First-principles data

HSE06 ΔSCF on r2SCAN geometries run on rutile SnO2 [P42/mnm], Ga-Nb pair (GaSn–NbSn), charge 0, atom: Nb with 6 O at 1.92 to 2.08 Å, part of the defect (remark: such values missed their lab check, which had only other elements) finished: Nb 3d XPS chemical shift vs. Nb on the Sn site (q = +1) = -0.59 eV